Calculated properties

r2SCAN gives ordered Mg0.5Cd0.5S in No. 33 a D_calc of 3.49 g/cc, a ΔE vs. competing phases of 10 meV atom⁻¹ and a cohesive energy of 3.40 eV per atom.

r2SCAN+U predicts that GeV2MoO10 in No. 85 has a D_calc of 4.06 g/cc and a ΔE vs. competing phases of 29 meV atom⁻¹.

r2SCAN predicts that Hf24Si7PoO64 in No. 111 has a D_calc of 9.24 g/cc, a ΔE vs. competing phases of 78 meV atom⁻¹ and a cohesive energy of 7.35 eV per atom.

r2SCAN predicts that Al2Si8C7N3 in No. 115 has a D_calc of 3.29 g/cc, a cohesive energy of 6.17 eV per atom and an electronic density of states at the Fermi level N(E_F) of 0.073 per eV per atom.